Simulation summary

Formula, Symmetry, System, Method, Remark, Result
W2GaCuO6, #146, "+1.6% equibiaxial strain in (0001), other strain components zero", MS0, -, electronic DOS in a window of about ±0.2 eV centered on the Fermi energy 0.533 states/eV per atom
Sn2Au2Ba, #139, -, PBEsol, without LO-TO splitting, maximum zone-center phonon frequency (no LO-TO splitting) 142 cm^-1